| Compound | Symmetry | System | Functional | Remark | Result |
|---|---|---|---|---|---|
| O vacancy near the SiO2/polar-Al0.25Ga0.75N interfaces | - | 5.6 Å into the amorphous SiO2 from interface 1, the metal face, (0001), of Al0.25Ga0.75N against SiO2, at a site bonded to 2 Si | HSE06 | one site in one model; not converged with the cell's size; this method missed its lab check | ε(+2/+1) − E_VBM, Al0.25Ga0.75N 2.79 eV; CTL (+2/+1) depth below the Al0.25Ga0.75N CBM 0.93 eV; ε(+2/+1) − E_VBM, a-SiO2 3.81 eV; thermodynamic transition level (+2/+1), energy below the conduction band minimum of amorphous SiO2 3.66 eV; ε(+1/0) − E_VBM, Al0.25Ga0.75N 2.84 eV; CTL (+1/0) depth below the Al0.25Ga0.75N CBM 0.88 eV |
| the aqueous oxidation of the Ge-Ge bond of GeH2(GeH3)-GeH3 (a cluster model of germanium) by HO2⁻ | - | 4 further explicit waters, etchant at 1 mol/L, one-step oxidation | ωB97M-V/SMD//B3LYP-D4 | this method missed its lab check; probably too high, as this functional overestimates saddles with a long O-O bond; ωB97M-V's barriers for Ge and SiGe are far above those from measured etch rates | ΔG‡(25 °C, largest rise from reactants or any earlier minimum) 123.4 kJ/mol; common logarithm of the transition-state theory (TST) rate per bond per second in 1 molar etchant at 25 °C -8.8; log10 of the bimolecular Eyring rate constant per bond (L mol⁻¹ s⁻¹, 25 °C, dilute limit) -8.8 |
| Ce-doped polar orthorhombic HfO2 (Pca2₁) with Ce on 6.25% of cation sites | - | (001) film at +1% biaxial strain, one quasi-random Hf30Ce2O64 cell, uniform polarization reversal with the polar and spacer layers swapping roles | PBEsol | not checked against measurements | ΔE between final and initial polarization states, E_final − E_initial, with dopants kept on their original sites 0.0 meV per formula unit; Psp (half the switching charge along c) 48.5 μC cm⁻² |
| HfZrO4 | Pc | Al on Hf's site next to N on O's site, polar orthorhombic phase, Hf and Zr in alternate (001) planes, charge +3, spin 1/2, on the O site with 2 Hf and 1 Zr at a mean 2.11 Å, about C1 symmetry, nucleus: O with 1 N at 1.34 Å and 2 Zr at 2.22 to 2.32 Å, 1.34 Å from the atom with the most spin | HSE06 | - | Fermi contact hyperfine coupling a_iso of ¹⁷O -12.5 MHz; electron–nuclear dipolar coupling constant T for ¹⁷O (A∥ = A_iso + 2T) -22.6 MHz; ¹⁷O quadrupolar coupling constant CQ -13.0 MHz; ηQ 0.53; Voronoi atomic spin population ρ 0.121 electrons; Ns↑ − Ns↓ in the atom's PAW sphere 0.002 electrons |